Zr3CN (space group R3m)
functional: DFT-PBE
calculated Eg: 0.0 eV

ordered Hf0.25Zr0.75O2 (space group I-42m)
functional: HSE06@PBE
calculated Eg: 6.2 eV